DFT results

DFT (r2SCAN) gives an O atom (bonded to 3 In and 1 Zn; 2.69 Å from the defect) at an O vacancy holding one H (charge +1; as H on metal; the missing O was bonded to 2 In and 1 Zn; nearest metals In at 2.1 Å, In at 2.1 Å, Zn at 2.3 Å, Ga at 2.9 Å and Zn at 3.1 Å) in amorphous InGaZnO4 (remark: such values missed their lab check; a learned potential made the glass; the structure isn't a minimum in HSE06) a ¹⁷O quadrupolar coupling constant C_Q of -2.90 MHz and an EFG tensor asymmetry of 0.76.